Ba2AgZnSn2 in P-6m2 | r²SCAN | density of states at the Fermi energy: 0.39 per eV per atom
Pt3Ag in R-3m | r²SCAN | density of states at the Fermi energy: 1.01 per eV per atom
Yb3P2S8 in P-3m1 | r²SCAN+rVV10 | density of states at the Fermi energy: 0.50 per eV per atom
Pt3B in P2221 | r²SCAN | density of states at the Fermi energy: 0.46 per eV per atom